compound; case; theory; remark; lower bound on log10 of the ratio of uptake rates, Ru(0001) to HfO2, at 150 °C; lower bound on log10 of the ratio of uptake rates, Ru(0001) to HfO2, at 250 °C; log10(uptake rate on Ru(0001) / uptake rate on HfO2) at 150 °C, upper limit; log10(uptake rate on Ru(0001) / uptake rate on HfO2) at 250 °C, upper limit
bare Ru(0001) vs. a-HfO2 (6.7 OH/nm²); "initial uptake of tetrakis(dimethylamido)hafnium after the inhibitor butylphosphonic acid (100 Pa; a layer with a one-molecule gap in each cell wherever it stays), under 10 Pa of precursor"; transition-state theory on rev-vdW-DF2//r2SCAN+rVV10 (no better than guessing on published processes); "this method missed its lab check on sticking probabilities; first steps on ideal surfaces, not a film's selectivity; one patch of a glass that a learned potential made; the limits are for a further step that takes 1 s or no time; this approach missed its lab check on selectivity; uptake on HfO2 may be too high; uptake on Ru(0001) may be too low"; -58.4; -49.2; -13.1; -10.6